HSE06 run on orthorhombic AgAlO2 finished: computed band gap = 2.38 eV [measured: band gap = 2.95 eV (orthorhombic β)]
HSE06 run on AgGeSeF [P4/nmm] finished: computed band gap = 1.67 eV
HSE06 run on In2GaAlAs4 [Cm, No. 8] finished: computed band gap = 0.99 eV
HSE06 run on SrCu2O3 [Pmmn, No. 59], -1% uniaxial strain parallel to [001] finished: computed band gap = 0.00 eV
PBEsol+DMFT run on WTiC2 [R-3m] finished: computed band gap = 0.00 eV
HISS run on La2TeSeH2 [P-6m2, No. 187] finished: computed band gap = 2.75 eV
MS1 run on delafossite LaCuO2 [R-3m, No. 166], +2% uniaxial strain parallel to [11-20] finished: computed band gap = 2.77 eV
DSH+SOC run on SbN2F5 [Immm, No. 71] finished: computed band gap = 11.02 eV
PBEsol run on NiCu2Al [P4/mmm, No. 123] finished: computed band gap = 0.00 eV
LDA run on CuGaSnSe4 [I-4, No. 82], in the CuAlSnSe4 lattice finished: computed band gap = 0.35 eV [measured: unstrained CuGaSnSe4 (tetragonal): band gap = 1.42 eV]
DD-RSH-CAM run on SrCaS2 [R-3m] finished: computed band gap = 4.05 eV
PBEsol run on Rb2PdF3Br [Amm2] finished: computed band gap = 1.37 eV